Simulation summary

Crystal; Symmetry; Functional; Result
LaMg2Zn2Ga2; R-3m; r2SCAN; "lanthanum 5d density of states at the Fermi energy per eV per lanthanum atom 0.70; lanthanum 4f density of states at the Fermi energy per eV per lanthanum atom 0.061; zinc 3d density of states at the Fermi energy per eV per zinc atom 0.007; gallium 4s density of states at the Fermi energy per eV per gallium atom 0.006; gallium 4p density of states at the Fermi energy per eV per gallium atom 0.19"
Y₅Nb₂O₁₂; C2/m; r2SCAN; "hole effective mass along the b axis 1.6 m0; hole effective mass along [001] 15 m0"
V₂Si₂O₇; P1̄; GW (G0W0@r²SCAN); calculated VBM–CBM gap 2.6 eV
YPt4Ga2; P42/mnm; r2SCAN; "ε′(633 nm) -0.97; optical dielectric constant (imaginary part, 633 nm) 26"
La₄Bi₂PTe; P2/m; r²SCAN+rVV10; "EFG V_zz (P) -0.51 ×10²¹ V/m²; EFG asymmetry parameter η at the P site 0.23; EFG V_zz (Te) -3.03 ×10²¹ V/m²; EFG asymmetry parameter η at the Te site 0.03"
LiNpNSe; R3̄m; r2SCAN; "magnitude of the N quadrupole coupling constant 0.0083 MHz; highest zero-field quadrupole resonance frequency of the N nuclei 0.0062 MHz; EFG V_zz (Se) 4.24 ×10²¹ V/m²; EFG asymmetry parameter η at the Se site 0.00"
TiPd₂Pt; Cmcm; r2SCAN; "EFG V_zz (Ti) -1.96 ×10²¹ V/m²; EFG asymmetry parameter η at the Ti site 0.07; magnitude of the Ti quadrupole coupling constant 11.7 MHz; highest zero-field quadrupole resonance frequency of the Ti nuclei 2.51 MHz; EFG V_zz (Pd) 5.17 ×10²¹ V/m²; EFG asymmetry parameter η at the Pd site 0.09"
Rb₃USb₃Se₈; R3̄m; r²SCAN+rVV10; "E_hull 27 meV per atom; cohesive energy 3.50 eV per atom; ρ_calc 5.11 g/cm3; E_form (SOC) -0.926 eV per atom"
YZrN₂; P4/mmm; r2SCAN; "single-crystal elastic constant C11 407 GPa; single-crystal elastic constant C12 133 GPa; single-crystal elastic constant C13 98.1 GPa; single-crystal elastic constant C33 454 GPa; single-crystal elastic constant C44 148 GPa; single-crystal elastic constant C66 171 GPa"
Ni₃Pt; C2/m; r2SCAN; "single-crystal elastic constant C11 358 GPa; single-crystal elastic constant C12 115 GPa; single-crystal elastic constant C13 137 GPa; single-crystal elastic constant C22 371 GPa; single-crystal elastic constant C23 165 GPa; single-crystal elastic constant C33 333 GPa"
Sr2CuAu3Sn4; P-4m2; r2SCAN; "reflectance dip wavelength 570 nm; R at the reflectance dip 44 %"
Li₂TaNbRu₂Si₂; P4̄m2; r²SCAN shifted to the HSE06 gap; "refractive index in the long-wavelength limit 4.32; ε_∞ 18.6; 589 nm refractive index 6.13; zero-frequency electronic birefringence Δn(0) 0.000; birefringence at 589 nm 0.080; lowest photon energy with direct absorption coefficient α_dir ≥ 1 μm⁻¹ 2.12 eV"
Ag₄Al; P2₁3; r2SCAN; density of electronic states at ε_F 0.25 per eV per atom
TaNi₉Al₂; P4/mmm; r2SCAN; "logarithmic derivative of the magnetic moment with respect to volume 1.17; bulk modulus B 215 GPa"
C₁₉H₁₇ClO; P2₁; r²SCAN+rVV10; "magnitude of the Cl quadrupole coupling constant 68.4 MHz; highest zero-field quadrupole resonance frequency of the Cl nuclei 34.3 MHz"
ScSe₂; P1̄; r²SCAN+rVV10; "G 18.9 GPa; elastic modulus (E) 47.7 GPa; Poisson's ratio 0.26; ρ_calc 4.46 g/cm3; bulk modulus B 30.0 GPa; elastic anisotropy (universal index) 3.6"